First-principles data

## BaAg4Sn6 in P-6m2
r2SCAN results
density of states at the Fermi level: 0.38 per eV per atom

## V6Mn5Ir in Immm
r2SCAN results
ρλ figure of merit along the worst transport axis: 15.4 ×10⁻¹⁶ Ω m²
spin polarization of the current: 69 %

## Pd5Se in Cmmm
r2SCAN results
free-carrier plasma energy without interband screening: 4.38 eV
smallest principal Drude plasma energy ħω_p: 3.95 eV
negative of the ratio of the real to the imaginary part of the permittivity at 633 nm: 0.52
solar absorptivity of the opaque material: 33 %
daylight transmittance of a 10 nm film: 22 %
hyperbolic spectral bandwidth Δ(ħω): 0.00 eV

## Ga2Se2S in Cc
r2SCAN results
modulus of rigidity (G): 23.7 GPa
modulus of elasticity: 57.7 GPa
Poisson's ratio: 0.22
crystal density: 4.48 g/cm3
bulk modulus under hydrostatic loading: 32.9 GPa
universal anisotropic index: 0.36

## C11H17CoNO7S2 in C2/c
r2SCAN+rVV10 results
carbon 2p occupation number per atom: 2.7
occupied C 2p band center relative to the valence band maximum: -6.26 eV
oxygen 2p occupation number per atom: 4.8
occupied O 2p band center relative to the valence band maximum: -4.66 eV
sulfur 3p occupation number per atom: 2.7
occupied S 3p band center relative to the valence band maximum: -5.82 eV

## ZrS2 in P63mc
r2SCAN+rVV10 results
V_zz at the Zr nucleus: -0.46 ×10²¹ V/m²
η of the EFG at Zr: 0.01
Zr NQCC (absolute value): 1.95 MHz
maximum zirconium nuclear quadrupole resonance (NQR) frequency: 0.585 MHz

## NiS in P63/m
r2SCAN results
density of states at the Fermi level: 0.49 per eV per atom

## ZrMn3Pt12 in P4/mmm
r2SCAN results
D(E_F) with spin-orbit interaction: 0.69 per eV per atom
cohesion energy calculated with SO coupling: 5.46 eV per atom